Calculated properties

According to r2SCAN+SOC, ordered NaAgBr1.5I0.5 [P4/mmm, No. 123] (remark: doubtful: the cell and its end members may not have kept one structure) has a mixing enthalpy with respect to Pm-3m Na4Br3I and Pm-3m Ag4Br3I of 17.77 meV/atom.